{"formula": "hexagonal lanthana", "sg": "P-3m1", "case": "silicon dopant on a lanthanum site complexed with the oxygen self-interstitial, in its lowest form at each charge", "xc": "r2SCAN", "remark": "the supercell may bias an open shell's anisotropy; not checked against measurements", "minimum eigenvalue of the elastic dipole tensor P(q = +2), electron chemical potential at the VBM (positive for a defect that expands the host) [eV]": -7.9, "intermediate principal value of the elastic dipole tensor (positive = expansive) for charge state +2, Fermi level at the VBM [eV]": -3.3, "elastic dipole tensor, max. principal value (q = +2, EF at VBM, > 0 for expansion) [eV]": 12.7}
{"formula": "rutile SnO2", "sg": "P42/mnm", "case": "N on O's site next to N on O's site, in its lowest form at each charge", "xc": "r2SCAN", "remark": "the supercell may bias an open shell's anisotropy; not checked against measurements", "minimum eigenvalue of the elastic dipole tensor P(q = +2), electron chemical potential at the VBM (positive for a defect that expands the host) [eV]": 2.9, "intermediate principal value of the elastic dipole tensor (positive = expansive) for charge state +2, Fermi level at the VBM [eV]": 7.9, "elastic dipole tensor, max. principal value (q = +2, EF at VBM, > 0 for expansion) [eV]": 16.2}
{"formula": "cubic gallium(III) arsenide", "case": "germanium dopant on a gallium site complexed with a gallium vacancy defect, in the lowest form on its migration path", "xc": "PBEsol", "remark": "the same calculation in r2SCAN missed its lab check", "minimum eigenvalue of the elastic dipole tensor P(q = -2), electron chemical potential at the VBM (positive for a defect that expands the host) [eV]": -8.8, "intermediate principal value of the elastic dipole tensor (positive = expansive) for charge state -2, Fermi level at the VBM [eV]": -8.5, "elastic dipole tensor, max. principal value (q = -2, EF at VBM, > 0 for expansion) [eV]": -8.0}
{"formula": "4H-SiC", "sg": "P63mc", "case": "interstitial Co, in the lowest form on its migration path", "xc": "PBEsol", "remark": "the supercell may bias an open shell's anisotropy; not checked against measurements", "P_min (q = 0), lowest principal value of the elastic dipole tensor Pij (P > 0 for expansion) [eV]": 10.6, "median of the three elastic dipole tensor eigenvalues for the defect with charge 0 (positive when the crystal tends to expand) [eV]": 11.1, "highest principal component of the elastic dipole tensor, P_max (charge state 0, positive for expansion of the host) [eV]": 12.8}
{"formula": "α-Al2O3", "sg": "R-3c", "case": "interstitial N, in the lowest form on its migration path", "xc": "HSE06", "remark": "depends on the cell's size; not checked against measurements", "minimum eigenvalue of the elastic dipole tensor P(q = +3), electron chemical potential at the VBM (positive for a defect that expands the host) [eV]": 1.9, "intermediate principal value of the elastic dipole tensor (positive = expansive) for charge state +3, Fermi level at the VBM [eV]": 1.9, "elastic dipole tensor, max. principal value (q = +3, EF at VBM, > 0 for expansion) [eV]": 46.9}
{"formula": "C", "sg": "Fd-3m", "case": "Al on C's site next to As on C's site, in its lowest form at each charge", "xc": "r2SCAN", "remark": "the pair may not be bound", "P_min (q = 0), lowest principal value of the elastic dipole tensor Pij (P > 0 for expansion) [eV]": 45.4, "median of the three elastic dipole tensor eigenvalues for the defect with charge 0 (positive when the crystal tends to expand) [eV]": 63.7, "highest principal component of the elastic dipole tensor, P_max (charge state 0, positive for expansion of the host) [eV]": 63.7}
{"formula": "sinoite (disilicon dinitride oxide)", "case": "iron dopant on a silicon site, in its lowest form at each charge", "xc": "HSE06", "remark": "the supercell may bias an open shell's anisotropy; not checked against measurements", "minimum eigenvalue of the elastic dipole tensor P(q = -1), electron chemical potential at the VBM (positive for a defect that expands the host) [eV]": 7.2, "intermediate principal value of the elastic dipole tensor (positive = expansive) for charge state -1, Fermi level at the VBM [eV]": 11.1, "elastic dipole tensor, max. principal value (q = -1, EF at VBM, > 0 for expansion) [eV]": 13.7}
{"formula": "wurtzite aluminum nitride", "sg": "P63mc", "case": "germanium dopant on an aluminum site complexed with a silicon dopant on an aluminum site, in its lowest form at each charge", "xc": "r2SCAN", "remark": "the pair may not be bound; not checked against measurements", "minimum eigenvalue of the elastic dipole tensor P(q = +2), electron chemical potential at the VBM (positive for a defect that expands the host) [eV]": -10.0, "intermediate principal value of the elastic dipole tensor (positive = expansive) for charge state +2, Fermi level at the VBM [eV]": -9.8, "elastic dipole tensor, max. principal value (q = +2, EF at VBM, > 0 for expansion) [eV]": 10.0}